Simulation summary

When orthorhombic C2 Cr2 V1 (No. 63) is calculated with r²SCAN, the net moment is 0.0 μB/atom.

We ran r²SCAN on TiV2B6 (P6/mmm) and found that its net moment is 0.0 μB/atom.